First-principles data

With r2SCAN, we obtain for H in an interstitial position adjacent to In at the Ga position in monoclinic gallium sesquioxide (charge +1, on the Ga site with 6 O at 1.94 to 2.07 Å, atom: In with 6 O at 2.06 to 2.26 Å, part of the defect) a QTAIM atomic charge of In in the ground state of 1.98 e.